Computed values

When the •Si≡O3 defect near the SiO₂/Si(001) interface (3.1 Å into the amorphous SiO2 from interface 1, total charge 0, reaction: Si-Cl + H2O → Si-OH + HCl) is calculated with DFT (r2SCAN) (remark: one path at one site in one model; the products have a lower arrangement; not checked against measurements), the final-state energy minus the summed energies of the separate neutral passivated site and gas-phase H₂O molecule is -0.37 eV.
We ran HISS on a Si dangling bond back-bonded to three Si atoms near the HfO₂/Si(001) interface (0.6 Å into the Si from interface 1, the upper (001) face of Si against HfO2, total charge 0, reaction: Si-F + H2O → Si-OH + HF) (remark: one path at one site in one model; the bonds that change differ from those named; an end point may not be fully relaxed; the path dips below its end; not checked against measurements) and found that its final-state energy minus the summed energies of the separate neutral passivated site and gas-phase H₂O molecule is 0.45 eV.
We ran r2SCAN+rVV10 on an As dangling bond (backed by one As, one Ga and one In) near the interface of Al2O3 on As-terminated In0.5Ga0.5As(001) (1.4 Å into the In0.5Ga0.5As from interface 2, the lower As-terminated (001) face of In0.5Ga0.5As against Al2O3, total charge 0, reaction: As-H + H2O → As-OH + H2) (remark: one path at one site in one model; an end point may not be fully relaxed; may include a change elsewhere in the stack; not checked against measurements) and found that its final-state energy minus the summed energies of the separate neutral passivated site and gas-phase H₂O molecule is 0.21 eV.